At the WC level, cubic perovskite BaMoO3 (Pm-3m) (+0.5% uniaxial strain along [001]) shows a near-Fermi-level density of states (DOS, window half-width ≈ 0.2 eV) of 0.370 states/eV per atom, an E_strained − E_unstrained of 0.212 meV/atom and a tension-positive uniaxial stress of 1.176 GPa.
According to GGA-PBEsol, HfZrTa2V4Ge4 (I4mm) has a bulk modulus K of 186 GPa.
According to PBEsol+SOC, Ga4AlN4As (Imm2) has a ΔHf of -0.51 eV per atom.
At the rVV10 level, GeSSe (Pmn2_1) (remark: without LO-TO splitting) shows a highest Γ-point phonon frequency of 323 cm-1.
According to r²SCAN, ordered Si1.75Ge1.25P4 (P1) has a volume of 21.1 Å³ per atom.
According to SCAN, KLaTi2O6 (P4/mmm) (remark: doubtful: it includes the strain energy of another functional's geometry) has a ΔHf of -3.43 eV per atom.
At the GGA-PBEsol level, V2Pd (P4/nmm) shows a lowest optical phonon frequency at Γ (imaginary shown as negative) of 89.27 cm-1, a phonon resistivity ρph perpendicular to c at T = 300 K of 17.63 μΩ cm, a phonon-limited resistivity along the c axis at 300 K of 52.43 μΩ cm, a total EPC strength λ of 0.489 and an electronic mean free path at T = 300 K of 5.130 nm.
According to GGA-PBEsol, NbMo4Si (Amm2) (+1% uniaxial strain along [001]) (remark: without LO-TO splitting) has a highest Γ-point phonon frequency of 313 cm-1.
At the HSE level, Ni3Pb (I4/mmm) shows a near-Fermi-level density of states (DOS, window half-width ≈ 0.4 eV) of 0.458 states/eV per atom and a maximum zone-centre phonon frequency ω_max of the modelled cell of 238.7 cm-1.
According to GGA-PBEsol, In4Ga3Sb7 (R3m) has a ΔHf of -0.07 eV per atom.
According to r²SCAN, B6P5N (P-62m) (remark: doubtful: it includes the strain energy of another functional's geometry) has an enthalpy of mixing ΔH_mix from the P63/mmc end members BN and BP of 158.0 meV/atom.
According to PET-OMat-S (machine-learned potential), CaPtBi2 (P-6m2) has a volume of 29.4 Å³ per atom.